We ran HSE06 on TlAgNpSe3 (Cmcm) and found that its calculated minimum direct band gap is 1.71 eV.